1. In5As3Sb2 (C2/m): GGA-PBEsol bulk modulus 64 GPa
2. ZrSnS₂Te₂ (P3m1), bismuth replacing tin (next to 6 S), 1 in every 8 substituted: PET-OMAD-S (machine-learned potential) (remark: doubtful: it includes the strain energy of another functional's geometry) substitution energy 0.66 eV
3. LaSc₂NO₂ (P3̄m1), neutral vacancy on the lanthanum sublattice, 54 atoms per supercell: r²SCAN mean outward shift of the defect site's first shell of neighbours 0.032 Å, largest shift of a host atom 0.042 Å
4. PdGaAl (I4mm), Sn substituting for Ga, 1 in 9: PET-MAD-S 1.6 (machine-learned potential) substitution energy 1.11 eV
5. Ruddlesden-Popper Ba2ZrO4 (I4/mmm), W substituting for Zr, 1 in 5: LDA (remark: doubtful: it includes the strain energy of another functional's geometry) substitution energy 4.94 eV
6. TaNb₆C₂N₅ (P6̄m2), oxygen replacing nitrogen (site 1 of 3), with 20% oxygen: GGA-PBEsol density of states within about 0.4 eV of the Fermi level 0.255 states/eV per atom
7. Pt₂Ag (I4/mmm), palladium replacing platinum, 1 in every 18 substituted: r²SCAN lattice constant a 2.759 Å, lattice constant c 12.49 Å, mean distance from the doped site to its 12 nearest neighbours 2.807 Å, change in volume per atom -0.082 %
8. BiS₂ (C2/m), tellurium replacing bismuth (site 1 of 2), 1 in every 12 substituted: r2SCAN+D3(BJ) lattice constant a 15.94 Å, lattice constant b 4.017 Å, lattice constant c 11.40 Å, mean distance from the doped site to its 5 nearest neighbours 2.711 Å, change in volume per atom -0.355 %